{"formula": "Hf2 S5 Se1 Sn1", "sg": "Cm", "xc": "B1WC", "remark": "doubtful: it includes the strain energy of another functional's geometry", "mixing energy relative to Hf3S5Se and Sn3S5Se in the Cm structure [meV per atom]": 22.12}